Calculated properties

orthorhombic Co5Ti6 (space group #71), cell parameters taken from Co5Al6; TM; density of states within about 0.4 eV of the Fermi energy: 1.084 states/eV per atom
HfZrVTe6 (space group Cm), no spin; r²SCAN+D3(BJ); density of states within about 0.4 eV of the Fermi energy: 0.664 states/eV per atom; ΔE with respect to the FM-initialized state: 498.2 meV per V atom
orthorhombic Pt2Ag5Au5 (space group #47), under uniaxial strain of -2% in the [010] direction; vdW-DF-C09; density of states within about 0.4 eV of the Fermi energy: 0.380 states/eV per atom
YZnPb (space group P63/mmc), -2.25% biaxial strain in the (11-20) plane; DFT (PBEsol); density of states within about 0.4 eV of the Fermi energy: 0.206 states/eV per atom; energy difference ΔE with respect to the unstrained lattice: 9.362 meV/atom; average in-plane stress (σxx + σyy)/2 (tensile > 0): -2.958 GPa
Cu2MoSe4 (space group Aem2); rev-vdW-DF2 (remark: doubtful: it relaxed to a cell whose proportions differ from the given one's by over 8%); density of states within about 0.4 eV of the Fermi energy: 0.514 states/eV per atom; relative energy vs. I-42m ordering: 204.8 meV/atom
ZnNi3O4 (space group Pm-3n); OFR2; density of states within about 0.4 eV of the Fermi energy: 0.303 states/eV per atom
cubic MoRu12 (space group #204); DFT (r2SCAN); density of states within about 0.4 eV of the Fermi energy: 1.077 states/eV per atom
Ti3Co2Si3 (space group Cmcm); WC; density of states within about 0.4 eV of the Fermi energy: 0.796 states/eV per atom
tetragonal YCu2O4 (space group #88); DFT (r2SCAN); density of states within about 0.4 eV of the Fermi energy: 0.235 states/eV per atom; spin polarization near the Fermi level: 86.74 %; largest local magnetic moment (spin contribution): 0.322 μB
orthorhombic Rh2Al3In3 (space group #26); DFT (r2SCAN); density of states within about 0.4 eV of the Fermi energy: 0.337 states/eV per atom
monoclinic Mg3Y2Lu2Co2 (space group #10); r²SCAN+rVV10; density of states within about 0.4 eV of the Fermi energy: 0.812 states/eV per atom
orthorhombic Al8N2P4SbAs (space group #38); SCAN; density of states within about 0.4 eV of the Fermi energy: 0.042 states/eV per atom
CoRu5Sn6 (space group C2/m), +1.2% biaxial strain in the (001) plane; DFT (PBEsol); density of states within about 0.4 eV of the Fermi energy: 1.105 states/eV per atom; spin polarization near the Fermi level: -23.40 %; largest local magnetic moment (spin contribution): 1.144 μB; energy difference ΔE with respect to the unstrained lattice: 2.934 meV/atom; average in-plane stress (σxx + σyy)/2 (tensile > 0): 1.937 GPa
monoclinic Ga3B5N6Sb2 (space group #6); DFT (LDA); density of states within about 0.4 eV of the Fermi energy: 0.123 states/eV per atom
monoclinic MnAuSe4 (space group #10), all spins aligned parallel; DFT (LDA); density of states within about 0.4 eV of the Fermi energy: 0.429 states/eV per atom; spin polarization near the Fermi level: -49.93 %; largest local magnetic moment (spin contribution): 2.069 μB
orthorhombic Au6InSn (space group #47); DFT (r2SCAN); density of states within about 0.4 eV of the Fermi energy: 0.322 states/eV per atom; relative energy vs. I4/mmm ordering: 1.074 meV/atom
Ti2V4MoWGe4 (space group Cm), on the lattice of Ti2V4MoWSi4; HISS+SOC; density of states within about 0.4 eV of the Fermi energy: 0.361 states/eV per atom
rhombohedral Ge4P5N3 (space group #146); SCAN; density of states within about 0.4 eV of the Fermi energy: 0.179 states/eV per atom
cubic Au2Al3Zn (space group #224); rSCAN (remark: doubtful); density of states within about 0.4 eV of the Fermi energy: 0.339 states/eV per atom
monoclinic La6SbBi5 (space group #12), under uniaxial strain of -1.5% in the [100] direction; DFT (PBEsol); density of states within about 0.4 eV of the Fermi energy: 0.216 states/eV per atom; energy difference ΔE with respect to the unstrained lattice: 1.346 meV/atom; uniaxial stress (tension positive): -0.793 GPa
ScB12 (space group Fm-3m); hybrid DFT (HSE06); density of states within about 0.4 eV of the Fermi energy: 0.068 states/eV per atom
VSn3Se8 (space group P-3m1), -2.25% biaxial strain in the (0001) plane; rev-vdW-DF2; density of states within about 0.4 eV of the Fermi energy: 0.339 states/eV per atom; spin polarization near the Fermi level: 54.35 %; largest local magnetic moment (spin contribution): 1.347 μB; energy difference ΔE with respect to the unstrained lattice: 8.767 meV/atom; average in-plane stress (σxx + σyy)/2 (tensile > 0): -2.571 GPa
cubic La3Pt3Bi4 (space group #220), +2% (001) biaxial strain; DFT (PBEsol); density of states within about 0.4 eV of the Fermi energy: 0.777 states/eV per atom; energy difference ΔE with respect to the unstrained lattice: 6.825 meV/atom; average in-plane stress (σxx + σyy)/2 (tensile > 0): 2.151 GPa
trigonal Zr2Nb3CrN6 (space group #156), treated as non-magnetic; WC; density of states within about 0.4 eV of the Fermi energy: 0.487 states/eV per atom
V3WSi2C6 (space group P3m1), on the lattice of Nb3WSi2C6; DFT (PBEsol); density of states within about 0.4 eV of the Fermi energy: 0.613 states/eV per atom
tetragonal U4Te3O4 (space group #139); optPBE-vdW (remark: doubtful); density of states within about 0.4 eV of the Fermi energy: 1.695 states/eV per atom; spin polarization near the Fermi level: 95.38 %
rhombohedral Mn3GaVSe8 (space group #160), +1% (0001) biaxial strain; DFT (r2SCAN) (remark: doubtful); density of states within about 0.4 eV of the Fermi energy: 0.310 states/eV per atom; spin polarization near the Fermi level: 32.48 %; largest local magnetic moment (spin contribution): 3.042 μB
cubic Pd3In7 (space group #229), under uniaxial strain of +1.2% in the [001] direction; DFT (PBEsol) (remark: doubtful); density of states within about 0.4 eV of the Fermi energy: 0.288 states/eV per atom
monoclinic Ti5S4Se6 (space group #12); r²SCAN+D3(BJ); density of states within about 0.4 eV of the Fermi energy: 0.253 states/eV per atom
triclinic C20H16Br4InS8Se8 (space group #2), at p = 2 GPa; r²SCAN+D3(BJ); density of states within about 0.4 eV of the Fermi energy: 0.061 states/eV per atom
Mg2Ge (space group Pnma); hybrid DFT (HSE06); density of states within about 0.4 eV of the Fermi energy: 0.126 states/eV per atom
V5Ge3 (space group P63/mcm), +3% biaxial strain in the (0001) plane, other dimensions held; DFT (PBEsol); density of states within about 0.4 eV of the Fermi energy: 1.002 states/eV per atom; spin polarization near the Fermi level: 4.81 %; largest local magnetic moment (spin contribution): 0.508 μB; energy difference ΔE with respect to the unstrained lattice: 33.36 meV/atom; average in-plane stress (σxx + σyy)/2 (tensile > 0): 11.84 GPa